First-principles data

1. the reaction Mo((CH3)3CN)2(N(CH3)2)2* → Mo((CH3)3CN)(N(CH3)2)2* + (CH3)3CN* on Mo(321) precovered with 5.4 CO per nm², 1.67 nm² cell: harmonic transition-state theory on r2SCAN+rVV10//rev-vdW-DF2 (remark: the same calculation in rev-vdW-DF2 missed its lab check on clean surfaces' barriers; the barrier may be far too high, as the path may not begin at the reactant's lowest pose; the layer rearranges into a higher form than its reference, and a lower one may exist; may be too fast, as any rise to the separated fragments isn't counted) log10(k1/s⁻¹), forward step, T = 200 °C 4.9, log10(k1/s⁻¹), forward step, T = 300 °C 6.0, log10(k1/s⁻¹), forward step, T = 400 °C 6.8, log10 of the probability of reaction per impinging gas molecule at 300 °C, provided the layer does not block it 0.0
2. H₂O* → OH* + H* on Ru(101̄5) precovered with 1.2 dmbd nm⁻², 1.69 nm² cell, dmbd: 2,3-dimethylbutadiene: harmonic transition-state theory on r2SCAN+rVV10//rev-vdW-DF2 (remark: the same calculation in rev-vdW-DF2 missed its lab check on clean surfaces' barriers) log10(k1/s⁻¹), forward step, T = 200 °C 9.3, log10(k1/s⁻¹), forward step, T = 300 °C 9.9, log10(k1/s⁻¹), forward step, T = 400 °C 10.3, 300 °C reverse rate constant per site at unit coverages, log10(k/s⁻¹) 0.3
3. the reaction RuCl* → Ru* + Cl* on Al/Ru-terminated RuAl(110): harmonic transition-state theory on rev-vdW-DF2 (remark: this method missed its lab check on barriers) log10(k1/s⁻¹), forward step, T = 200 °C 6.6, log10(k1/s⁻¹), forward step, T = 300 °C 7.6, log10(k1/s⁻¹), forward step, T = 400 °C 8.3, 300 °C reverse rate constant per site at unit coverages, log10(k/s⁻¹) 10.3
4. the reaction C2H6* → 2 CH3* on Ir(100): harmonic transition-state theory on RPBE//rev-vdW-DF2 (remark: only an estimate, as no saddle converged; the reactant is unbound in this method, so this means little) log10(k1/s⁻¹), forward step, T = 200 °C -5.9, log10(k1/s⁻¹), forward step, T = 300 °C -2.8, log10(k1/s⁻¹), forward step, T = 400 °C -0.6
5. N₂H₄* decomposition to NH₂NH* + H* over Rh(211) in the presence of coadsorbed ethylcyclopentadienyl (EtCp) at 1.7 nm⁻², in-plane cell area 1.78 nm²: harmonic transition-state theory on rev-vdW-DF2 (remark: this method missed its lab check on clean surfaces' barriers) log10(k1/s⁻¹), forward step, T = 200 °C 8.2, log10(k1/s⁻¹), forward step, T = 300 °C 9.1, log10(k1/s⁻¹), forward step, T = 400 °C 9.7, 300 °C reverse rate constant per site at unit coverages, log10(k/s⁻¹) 4.3
6. decomposition of CH₃Br* into CH₃* and Br* over Si/Ti-terminated TiSi₂(131) in the C54 phase (lattice constants ordered a < b < c): harmonic transition-state theory on rev-vdW-DF2 (remark: this method missed its lab check on barriers) log10(k1/s⁻¹), forward step, T = 200 °C 7.9, log10(k1/s⁻¹), forward step, T = 300 °C 8.8, log10(k1/s⁻¹), forward step, T = 400 °C 9.4, 300 °C reverse rate constant per site at unit coverages, log10(k/s⁻¹) -6.1, base-10 logarithm of the reactive sticking coefficient at 300 °C 0.0
7. MoO₂I₂(ads) → MoOI₂(ads) + O(ads) on tetragonal MoSi₂(110) (Mo/Si termination): harmonic transition-state theory on RPBE//rev-vdW-DF2 (remark: it probably has a faster way to split; no saddle, as the path falls straight to the products) log10(k1/s⁻¹), forward step, T = 200 °C 10.8, log10(k1/s⁻¹), forward step, T = 300 °C 11.0, log10(k1/s⁻¹), forward step, T = 400 °C 11.1, 300 °C reverse rate constant per site at unit coverages, log10(k/s⁻¹) 10.0, base-10 logarithm of the reactive sticking coefficient at 300 °C 0.0